Computed values

Q: What does PBEsol give for a rocksalt MgO/CaO (111) superlattice (alternating layers 3 and 1 cation planes thick, mechanically free) (remark: not checked against measurements)?
A: The ΔE with respect to 0.75 MgO (rock salt) + 0.25 CaO (rock salt) is 125.2 meV per formula unit.